crystal & system & method & remark & result \\
\hline
amorphous SiO2 with 4.1 OH per nm² & C atom (in a molecule with no bond to the surface; bonded to 3 H and C; one of 2 alike) of intact adsorbed HNEt2, coverage 0.69 per nm² & HSE06 ΔSCF on r2SCAN+rVV10 geometries & its lab check passed, but had no case like this; one small patch, and a learned potential made the glass; the surface is metastable, as it has a lower form; at best metastable, as a reacted form is lower & C 1s core-level binding energy (CLBE, from the surface's pre-adsorption vacuum level, aligned to one measured peak) 290.09 eV \\
bare (0001)-oriented ruthenium surface & C atom (bonded to 2 H and 2 C; one of 2 alike) of intact adsorbed BuPO3H2, adsorbate coverage of 0.63 per nm² & r2SCAN ΔSCF on r2SCAN+rVV10 geometries & its lab check passed, but had no case like this & C 1s core-level binding energy relative to E$_F$ (calibrated against one experimental peak) 284.50 eV \\
silicon (100) surface in the 2×1 reconstruction with one fluorine atom bonded to each dimer atom & C atom (in C9H17N2Zr; bonded to H, 2 C and Zr; one of 5 alike) of reacted ZrCp(NMe2)3 (split into C9H17FN2Zr (with F from the slab, on F) and C2H6N (on Si)), adsorbate coverage of 0.85 per nm² & PBEsol ΔSCF on r2SCAN+rVV10 geometries & its lab check passed, but had no case like this; other products may be lower & C 1s core-level binding energy (CLBE, from the surface's pre-adsorption vacuum level, aligned to one measured peak) 290.22 eV \\
β-Si3N4(0001) with 6.0 OH and 6.0 NH per nm² & C atom (in C16H40N4Ta, which has no bond to the surface; bonded to 2 H, N and C; one of 6 alike) of reacted Ta(NtBu)(NEt2)3 (turned into C16H40N4Ta (with H from the slab, with no bond to the surface)), coverage 0.67 per nm² & PBEsol ΔSCF on r2SCAN+rVV10 geometries & its lab check passed, but had no case like this; the surface is metastable, as it has a lower form; other products may be lower & C 1s core-level binding energy (CLBE, from the surface's pre-adsorption vacuum level, aligned to one measured peak) 291.60 eV \\
bare monoclinic HfO2(-111) & C atom (bonded to H, N and 2 C; one of 2 alike) of intact adsorbed SiH3(NiPr2), coverage 0.76 per nm² & PBEsol ΔSCF on r2SCAN+rVV10 geometries & its lab check passed, but had no case like this; at best metastable, as a reacted form is lower & C 1s core-level binding energy (CLBE, from the surface's pre-adsorption vacuum level, aligned to one measured peak) 290.69 eV \\
adsorbate-free Ge(100) with buckled Ge-Ge dimers in a p(2×2) arrangement & C atom (in C6H18N3Zr; bonded to 3 H and N; C-N 1.45 Å; one of 5 alike) of the adsorbed product of the step Zr(NMe2)4 → Zr(NMe2)3* + NMe2*, adsorbate coverage of 0.78 per nm² & HSE06 ΔSCF on r2SCAN+rVV10 geometries & its lab check passed, but had no case like this; the product may have lower forms & C 1s core-level binding energy (CLBE, from the surface's pre-adsorption vacuum level, aligned to one measured peak) 291.11 eV \\
(2×1)-reconstructed Si$_{0.5}$Ge$_{0.5}$(100) with each dimer atom capped by a single H & C atom (in C9H21O3Ti; bonded to 3 H and C; one of 6 alike) of the adsorbed product of the step Si-H* + Ti(OiPr)4 → Si-Ti(OiPr)3* + iPrOH, adsorbate coverage of 0.82 per nm² & r2SCAN ΔSCF on r2SCAN+rVV10 geometries & its lab check passed, but had no case like this; one random arrangement of the alloy; the product may have lower forms & C 1s core-level binding energy (CLBE, from the surface's pre-adsorption vacuum level, aligned to one measured peak) 289.85 eV \\
hydroxylated anatase TiO$_2$(001) surface (4.7 terminal OH/nm²) & C atom (in CH3O3S; bonded to 3 H and S) of reacted MeSO3H (split into CH3O3S (on Ti) and H (on O)), adsorbate coverage of 0.78 per nm² & r2SCAN ΔSCF on r2SCAN+rVV10 geometries & its lab check passed, but had no case like this; the real surface's full reconstruction is left out; other products may be lower & C 1s core-level binding energy (CLBE, from the surface's pre-adsorption vacuum level, aligned to one measured peak) 291.62 eV \\
diamond(111), with one H on each top C atom & surface C atom (bonded to 3 C, and to Hf of the adsorbate; 0.1 Å above the adsorbate-free surface's top heavy atom) beside the adsorbed product of the step C-H* + Hf(NMe2)4 → C-Hf(NMe2)3* + HNMe2, coverage 1.14 per nm² & r2SCAN ΔSCF on r2SCAN+rVV10 geometries & its lab check passed, but had no case like this; the product may have lower forms & C 1s core-level binding energy (CLBE, from the surface's pre-adsorption vacuum level, aligned to one measured peak) 286.91 eV; C 1s chemical shift referenced to the substrate's own C 1s line -1.29 eV; C 1s initial-state shift vs. the substrate line -0.97 eV; C 1s final-state shift vs. the substrate line -0.32 eV \\
bare (111)-oriented iridium surface & C atom (in C5H4; bonded to 2 C, and to 2 Ir of the surface) of the adsorbed product of the step C5H5* → C5H4* + H* (earlier: Cp is adsorbed alone), adsorbate coverage of 0.98 per nm² & PBEsol ΔSCF on r2SCAN+rVV10 geometries & its lab check passed, but had no case like this; the product may have lower forms & C 1s core-level binding energy relative to E$_F$ (calibrated against one experimental peak) 284.31 eV \\
ZnO(10-10) (wurtzite), fluorinated, 11.9 F per square nanometre & C atom (bonded to 2 H, C and S) of intact adsorbed EtSH, adsorbate coverage of 0.75 per nm² & PBEsol ΔSCF on r2SCAN+rVV10 geometries & its lab check passed, but had no case like this; the surface is metastable, as it has a lower form; a bond of the surface opens & C 1s core-level binding energy (CLBE, from the surface's pre-adsorption vacuum level, aligned to one measured peak) 292.22 eV \\
bare C54-TiSi2(001) & C atom (bonded to 3 H and N; C-N 1.46 Å; one of 5 alike) of intact adsorbed SiH(NMe2)3, coverage 0.64 per nm² & r2SCAN ΔSCF on r2SCAN+rVV10 geometries & its lab check passed, but had no case like this; the thin slab distorts; the surface is metastable, as it has a lower form; the hole is probably overscreened in this small cell & C 1s core-level binding energy relative to E$_F$ (calibrated against one experimental peak) 286.48 eV \\
bare (110)-oriented molybdenum surface & C atom (bonded to 4 C; one of 2 alike) of intact adsorbed 2,2,6,6-tetramethyl-3,5-heptanedione (enol), adsorbate coverage of 0.65 per nm² & RPBE ΔSCF on r2SCAN+rVV10 geometries & its lab check passed, but had no case like this & C 1s core-level binding energy relative to E$_F$ (calibrated against one experimental peak) 285.49 eV \\
bare (110)-oriented tantalum surface & C atom (in C4O4W; bonded to O and W, and to 3 Ta of the surface; C-O 1.43 Å, C-W 2.15 Å, C-surface Ta 2.21 to 2.45 Å) of the adsorbed product of the step W(CO)5* → W(CO)4* + CO* (earlier: W(CO)6 dissociates at its bond to CO), adsorbate coverage of 0.81 per nm² & PBEsol ΔSCF on r2SCAN+rVV10 geometries & its lab check passed, but had no case like this; the product may have lower forms & C 1s core-level binding energy relative to E$_F$ (calibrated against one experimental peak) 284.38 eV \\
bare (0001)-oriented cobalt surface & C atom (in C2H5; bonded to 2 H and C, and to 3 Co of the surface) of the adsorbed product of the step ZnEt2 → ZnEt* + Et*, adsorbate coverage of 1.19 per nm² & RPBE ΔSCF on r2SCAN+rVV10 geometries & its lab check passed, but had no case like this; the product may have lower forms & C 1s core-level binding energy relative to E$_F$ (calibrated against one experimental peak) 284.17 eV \\
bare (110)-oriented tungsten surface & C atom (bonded to H and 2 C, and to 2 W of the surface) of intact adsorbed Mo(C6H6)2, adsorbate coverage of 0.88 per nm² & RPBE ΔSCF on r2SCAN+rVV10 geometries & its lab check passed, but had no case like this; partly dissociated, with a bond stretched by over 18% & C 1s core-level binding energy relative to E$_F$ (calibrated against one experimental peak) 284.46 eV \\